Computed values

Formula & Case & Theory & Remark & Cl 2p3/2 core ionization energy (relative to the vacuum level of the surface with no adsorbate, calibrated using one experimental peak) [eV] \\
\hline
amorphous SiO2 with 4.1 OH per nm² & Cl atom (in BCl; bonded to B) of the adsorbed product of the step O-H* + O-BCl2* → (O)2BCl* + HCl (earlier: BCl3 binds at O-H and loses Cl as HCl), coverage 0.69 per nm² & HSE06 ΔSCF on r2SCAN+rVV10 geometries & its lab check passed, but had no case like this; one small patch, and a learned potential made the glass; the surface is metastable, as it has a lower form; the product may have lower forms & 205.82 \\